Formula; Symmetry; Case; Method; Remark; Result
boron–fluorine bond rupture by water in [B(OH)F2–F]⁻(aq); -; 3 further explicit waters, in pure water, dissociative path; DLPNO-CCSD(T)/CBS//B3LYP-D4 plus ωB97M-V/SMD solvation; "this method missed its lab check; the change with temperature is unreliable; rough, as its top isn't a saddle"; "log10 of the Eyring rate per bond in s⁻¹ (80 °C, in pure water) -2.2; log10 of the Eyring rate per bond in s⁻¹ (160 °C, in pure water) -0.6"
aqueous-phase Sn–O bond scission in the SnO2 cluster model Sn(OH)3-OSn(OH)3 by CH3COOH; -; alternative path (not the lowest found) with the incoming ligand adding to the metal first, 3 extra explicit waters, 1 M etchant; LC-ωPBE-D3(BJ)/SMD//B3LYP-D4; "this method missed its lab check; the metal has fewer neighbors than in many solids, so may react far more easily than its film; the metal may hold too few waters; ωB97M-V's barriers on metals are below measured ones; forms with a further bridge, which can be much lower, were left out"; Gibbs energy barrier at 25 °C (largest rise from the reactants or any minimum reached first) 50.6 kJ/mol
bare Si(100) in the p(2×2) buckled-dimer reconstruction; -; "C atom (bonded to H, C and S, and to Si of the surface; one of 2 alike) of intact adsorbed thiophene, adsorbate coverage of 0.85 per nm²"; r2SCAN on r2SCAN+rVV10 geometries; -; "Bader charge of C (ground state) -0.66 e; Bader charge of C (with the core hole, counting its charge) -1.26 e; adsorbate's gain of Bader electrons with the core hole (which overstates the charge transfer) 0.46"
Mo(NH2)F4*-to-Mo(HF)(NH)F3* conversion on Mo/N-terminated beta-Mo2N(001); -; -; r2SCAN+rVV10//rev-vdW-DF2; "this method puts whole depositions too far uphill; may include the slab's own magnetism"; reaction energy (each species adsorbed separately) 1.46 eV
monoclinic tetraboron carbide; Cm, no. 8; Na_i defect; HSE06; -; distance from the Na atom to its nearest neighbour, C (charge +1) 1.92 Å
OH-terminated amorphous SiO2 (4.1 OH nm⁻²); -; (tert-butylimido)tris(dimethylamido)tantalum adsorbed, 1.45 nm² of surface per supercell; r2SCAN+rVV10; "one patch of a glass that a learned potential made; the slab has a lower form"; "change in the cell's dipole moment on adsorption (positive if its positive end points outward) 0.39 e Å; zero-point correction to the adsorption energy 0.03 eV; harmonic entropy of adsorption (250 °C, 1 bar) -236 J/(mol K)"
gas-phase dissociative electron attachment e⁻ + SnMe2I2 → SnMeI2⁻ + CH3; -; -; ωB97M-V//ωB97X-D3(BJ); not checked against measurements; thermochemical threshold energy at 0 K -0.44 eV
In-Ga-Zn oxide (amorphous, 1:1:2 metal atomic ratio); -; "O atom (neighbours Ga at 1.84 Å (which has 4 O), Zn at 2.01 Å (3 O), Zn at 2.10 Å (4 O), In at 2.21 Å (6 O); 3.74 Å from the defect) at an O vacancy (charge +2; the missing O was bonded to 3 In and 1 Zn; nearest metals In at 2.1 Å, In at 2.2 Å, Zn at 2.4 Å, In at 2.8 Å and Zn at 3.5 Å), spectral broadening 1 eV, measured ZnO peak used as the energy calibration standard"; r2SCAN with a full core hole; "such values missed their lab check; a learned potential made the glass; includes a lasting rearrangement of the glass"; "onset of the O K-edge absorption (where the cross-section reaches 0.25 Mb) 532.28 eV; centroid of the O K-edge absorption (over 528 to 548 eV) 538.51 eV; peak energy of the O K-edge absorption (1st of 4 peaks) 535.7 eV; peak energy of the O K-edge absorption (2nd of 4 peaks) 538.7 eV; peak energy of the O K-edge absorption (3rd of 4 peaks) 543.3 eV; peak energy of the O K-edge absorption (4th of 4 peaks) 545.8 eV"
amorphous MoO3 with 4.1 OH per nm² (a model of molybdenum's native oxide); -; reaction MoOF4 → MoOF3* + F*, 1.46 nm² cell; HSE06-D3(BJ)//r2SCAN+rVV10; "r2SCAN+rVV10 missed its lab check on barriers; from a constrained structure, not a true saddle; one patch of a glass that a learned potential made"; "activation barrier (from the adsorbed state) 1.18 eV; transition-state energy (relative to the separated reactants) 0.32 eV"
GaN(0001) with 0.75 ML NH2 and 0.25 ML NH3 on the top-layer Ga atoms; -; band of the torsion of NH3 bonded to Ga (one mode per cell), computational cell 1.0 nm² in area; r2SCAN+rVV10; "not checked against measurements; the slab has an unscreened polarization field"; infrared intensity (per cell, field normal to the surface) 8.9 km/mol
V_O in a-In-Ga-Zn-O (In:Ga:Zn = 2:3:1); -; 174-atom model no. 4, E_F = E_CBM, chemical potential from ½O2; r²SCAN; "a learned potential made the glass; not checked against measurements; corrected for the glass's own relaxation"; lowest formation energy plus long-range migration barrier (charge +2) 3.33 eV
In-Zn-O in the amorphous phase (In:Zn at. ratio 2:1); -; "O atom (bonded to 4 In; 2.73 Å from the defect) at an O vacancy (charge 0; the missing O was bonded to 3 In; nearest metals In at 1.4 Å, In at 2.1 Å, In at 2.4 Å, In at 3.3 Å and In at 3.3 Å)"; LAK on r2SCAN geometries; "such values missed their lab check; a learned potential made the glass"; quadrupole coupling C_Q of ¹⁷O -3.16 MHz
gas-phase reaction HfCl2(NH2)2 → HfCl2(NH2) + NH2; -; -; a collision-limit estimate on CCSD(T)//PBE0-D3(BJ); not checked against measurements; "log10 of an upper bound on the high-pressure rate constant in s⁻¹ (200 °C) -30.9; log10 of an upper bound on the high-pressure rate constant in s⁻¹ (300 °C) -22.4; log10 of an upper bound on the high-pressure rate constant in s⁻¹ (400 °C) -16.5"
B solute at the bcc Mo Σ17(530)[001] STGB; -; interstitial, 1.15 solute atoms/nm²; r²SCAN; -; "shortest B-Mo distance 2.21 Å; Bader charge of the B solute -1.08 e; expansion normal to the boundary, relative to the clean one 0.05 Å"
one absorbed water molecule (undissociated or split into a hydroxyl pair) in an amorphous oxide with cation ratio In:Ga:Zn = 1:3:2; -; at a site beside a void where it rests at charge 0 as two hydroxyls, with O bonded to Ga at 1.86 Å, Zn at 1.94 Å, and O bonded to Ga at 1.87 Å, Fermi level at the conduction band minimum, against water vapour; DD-PBE0; "a learned potential made the glass; not checked against measurements, and a related check on crystals missed; without dispersion; one site in one model"; formation energy (charge 0) -0.83 eV
gas-phase reaction SiH3(OSiH3) → SiH2 + SiH3(OH); -; -; PBE0-D3(BJ); not checked against measurements; "reaction enthalpy at 298 K 330.5 kJ/mol; reaction entropy at 298 K and 1 bar 150 J/(mol K)"
reaction Ru(acac)2(CO)2(g) + Al(CH3)3(g) → RuAl(s) + 1/2 CH3CHCHC(CH3)O(g) + 3 CH3CCH(g) + 3/2 HCHO(g) + 2 CO(g) + 2 H2O(g); -; acac: acetylacetonate; optB88-vdW//rev-vdW-DF2; this method missed its lab check, putting depositions too far uphill; "electronic reaction energy 8.72 eV; reaction free energy with each gas at 1 bar (200 °C) 3.10 eV; reaction free energy with each gas at 1 bar (300 °C) 2.04 eV; reaction free energy with each gas at 1 bar (400 °C) 0.99 eV"
wurtzite Al0.67Sc0.33N with Be on 12.5% of the cation sites and compensating vacancies on 4.17% of the N sites; -; σ = 0, Al26Sc16Be6N46 SQS (one configuration), homogeneous P reversal, wurtzite → h-BN-like → inverted wurtzite; r2SCAN+rVV10; "this method missed its lab check; real films switch at far lower fields"; "intrinsic coercive field from the path's steepest slope (forward) 13.6 MV/cm; intrinsic coercive field from the path's steepest slope (backward) 13.0 MV/cm"
regular Zn-O bond near the a-HfO2/a-InGa3Zn2O8 interface; -; 0.3 Å into the amorphous HfO2 from interface 1, total charge 0, reaction: Zn-O + H2O → Zn-OH + H-O; r2SCAN + harmonic transition-state theory; "one path at one site in one model; only H's modes are counted, with one too many at the saddle; no tunnelling; not checked against measurements"; "kinetic isotope effect on the forward rate, hydrogen over deuterium (at 125 °C) 1.1; kinetic isotope effect on the forward rate, hydrogen over deuterium (at 400 °C) 1.1; kinetic isotope effect on the reverse rate, hydrogen over deuterium (at 125 °C) 1.1; kinetic isotope effect on the reverse rate, hydrogen over deuterium (at 400 °C) 1.2"
β-Si3N4(0001) with mixed OH/NH termination (6.0 and 6.0 groups per nm², respectively); -; reaction N-H* + Mo(NMe2)4 → N-Mo(NMe2)3* + HNMe2 (Mo(NMe2)4 = tetrakis(dimethylamido)molybdenum), 1.50 nm² of surface per supercell; r2SCAN+rVV10; "this method missed its lab check on barriers; a higher saddle may lie on the way; an unconfirmed saddle; its electronic state is in doubt; the slab has a lower form"; "activation barrier (from the adsorbed state) 1.24 eV; transition-state energy (relative to the separated reactants) 0.34 eV"
TiN; Fm-3m; S trapped at a vacancy of Ti, S next to 2 N, including the vacancy's formation, S taken from H2S with release of H2, removed Ti referred to the pure element; r2SCAN+rVV10 on rescaled r2SCAN geometries; not checked against measurements; "solution energy (without zero-point energy) 8.44 eV; solution energy (with zero-point energy from r2SCAN) 8.37 eV"
B + Ne system (two neutral atoms in free space); -; lowest state found, referenced to the free atoms; scalar-relativistic MP2; not checked against measurements; "interaction energy (1.3 Å apart) 3.522 eV; interaction energy (1.4 Å apart) 2.679 eV; interaction energy (1.5 Å apart) 2.070 eV; interaction energy (1.6 Å apart) 1.604 eV; interaction energy (1.8 Å apart) 0.939 eV; interaction energy (2 Å apart) 0.522 eV"
one Zn atom on free-standing pristine monolayer h-BN; -; -; rev-vdW-DF2 on r2SCAN+rVV10 geometries; the same calculation in r2SCAN+rVV10 missed its lab check; "binding energy (at its deepest site, against the free atom, positive if bound) 0.12 eV; energy relative to the free atom (at the transition state for passing through) 7.85 eV"
H2 adsorbed on Ru(0001) precovered with 0.6 cymene per nm²; -; 1.59 nm² cell, cymene: p-cymene; RPBE//rev-vdW-DF2; the same calculation in rev-vdW-DF2 missed its lab check on clean surfaces; adsorption energy (negative if bound) -0.24 eV
Si–Ge bond cleavage in SiH(SiH3)2-GeH3 (a cluster model of SiGe) by OH⁻ in aqueous solution; -; associative attack at 1 molar etchant, with 3 more water molecules included explicitly; r2SCAN-D4/SMD//B3LYP-D4; this method missed its lab check; "Gibbs energy of the reactant complex relative to the separated reactants (25 °C) 31.6 kJ/mol; Gibbs energy of the first transition state relative to the separated reactants (Si-O forms, 25 °C) 52.6 kJ/mol; Gibbs energy of the first intermediate relative to the separated reactants (adduct, 25 °C) 28.5 kJ/mol; Gibbs energy of the second transition state relative to the separated reactants (Si-Ge breaks, 25 °C) 59.2 kJ/mol; Gibbs energy of the second intermediate relative to the separated reactants (with the bond broken and a new group on the center, 25 °C) 22.0 kJ/mol; Gibbs energy of the third transition state relative to the separated reactants (H transfer, 25 °C) 26.7 kJ/mol"
gas-phase electron-impact dissociative ionization CF3CO + e⁻ → CO⁺ + CF3 + 2e⁻; -; parent molecule: trifluoroacetyl radical; B2GP-PLYP-D3(BJ)//ωB97X-D3(BJ); not checked against measurements; thermochemical threshold energy at 0 K 14.26 eV
[SbCl2(OH)(H2O)]⁰(aq); -; seesaw geometry, singlet state; B3LYP-D4/C-PCM with no outer waters; -; "O-H bond length of the most positive H 0.972 Å; zero-point energy 100.8 kJ/mol; coordination number of Sb 4"
V_O + 2 H near the a-Al2O3/a-In3GaZn2O8 interface; -; distance from interface 1 into the amorphous Al2O3: 5.2 Å; HSE06; "one site in one model; a nearby site is lower; a lower state of another sort isn't counted; a lower structure may be missing; the passivant doesn't stay bonded at the defect; not checked against measurements"; passivation reaction energy (negative if exothermic) exchanging atoms with H2 molecules (Fermi level at mid-gap of amorphous In3GaZn2O8) -1.93 eV
interstitial N at the Σ11 (113)[1-10] symmetric tilt grain boundary in L12 Al3Sc; -; solute coverage 0.9 atoms/nm²; r²SCAN; -; "shortest N-Al distance 1.92 Å; shortest N-Sc distance 2.17 Å; Bader charge of the N solute -2.48 e; expansion normal to the boundary, relative to the clean one 0.01 Å"
In-Ga-Zn oxide (amorphous, 5:1:6 metal atomic ratio); -; "Zn atom (bonded to 4 O; 3.84 Å from the defect) at an O vacancy holding one H (charge -1; as H on metal; the missing O was bonded to 2 In and 2 Zn; nearest metals Zn at 2.0 Å, Zn at 2.1 Å, In at 2.1 Å, In at 2.3 Å and In at 3.7 Å)"; HSE06 on r2SCAN geometries; "such values missed their lab check; a learned potential made the glass; metals trap two of the electrons, and in HSE06 such forms are almost never as stable as charge +1; includes a lasting rearrangement of the glass"; quadrupole coupling C_Q of ⁶⁷Zn -21.8 MHz
cubic copper; Fm-3m, no. 225; step along [1-10] on the (110) surface, non-reconstructed (7 7 -1) vicinal slab, 1 ML step height, 12.5 Å terrace width; PBEsol; "rough, as it depends on the slab's thickness; such dipoles came out smaller than the few measured ones"; step dipole moment per period (positive if it lowers the work function) -0.028 D
gas-phase dissociative ionization e⁻ + disilazane → NSi2H6⁺ (rearranged) + H + 2 e⁻; -; -; B2GP-PLYP-D3(BJ)//ωB97X-D3(BJ); not checked against measurements; thermochemical threshold energy at 0 K 10.31 eV